Calculated properties

1. transition state of the gas-phase protolysis NiCp2 + PH3 → Ni(PH2)Cp + CpH, on the triplet surface: ωB97X-D3(BJ) r(Ni–C) for the bond being broken 2.41 Å, Ni-C Mayer bond order (breaking bond) 0.64, r(H–P) for the bond being broken 1.77 Å, H-P Mayer bond order (breaking bond) 0.42, interatomic distance R(Ni-P) of the incipient bond 2.27 Å, Mayer's bond order for the nascent nickel-phosphorus bond 0.81